Computed values

* α-In2Se3-type monolayer of In2S3 at the transition state of uniform polarization reversal, the polar form is taken with its fourfold metal below and sixfold above, doped by two symmetric gates, carriers at 300 K, atoms held fixed: GGA-PBEsol (remark: not checked against measurements) electronic free energy relative to its polar form with 10×10¹³ holes per cm² 49.90 meV per 5-atom cell, electronic free energy relative to its polar form with 3×10¹³ holes per cm² 35.51 meV per 5-atom cell, electronic free energy relative to its polar form with 1×10¹³ holes per cm² 31.60 meV per 5-atom cell, electronic free energy relative to its polar form with no carriers 29.75 meV per 5-atom cell, electronic free energy relative to its polar form with 1×10¹³ electrons per cm² 31.37 meV per 5-atom cell, electronic free energy relative to its polar form with 3×10¹³ electrons per cm² 34.54 meV per 5-atom cell
* α-In2Se3-type monolayer of Ga2Se3 at the transition state of uniform polarization reversal, the polar form is taken with its fourfold metal below and sixfold above, doped by two symmetric gates, carriers at 300 K, atoms held fixed: r2SCAN+rVV10 (remark: not checked against measurements) electronic free energy relative to its polar form with 10×10¹³ holes per cm² -24.79 meV per 5-atom cell, electronic free energy relative to its polar form with 3×10¹³ holes per cm² 19.22 meV per 5-atom cell, electronic free energy relative to its polar form with 1×10¹³ holes per cm² 34.44 meV per 5-atom cell, electronic free energy relative to its polar form with no carriers 42.47 meV per 5-atom cell, electronic free energy relative to its polar form with 1×10¹³ electrons per cm² 45.65 meV per 5-atom cell, electronic free energy relative to its polar form with 3×10¹³ electrons per cm² 52.01 meV per 5-atom cell